HSE06 (partly with r²SCAN force constants) + T-matrix predicts that Co at the C position (CoC) in beta-silicon carbide (q = +1, off-site relaxation to a geometry resembling Co_i + neighboring vacancy) (remark: not checked against measurements; the defect's scattering is probably a little low; a charged defect's resonance can depend on the cell's size; from a small supercell, whose images affect the defect strongly; rough, as a distortion around the defect is nearly unstable) has a lowest resonant phonon-scattering frequency, sharp or broad, from the scattering phase shifts of 2.8 THz.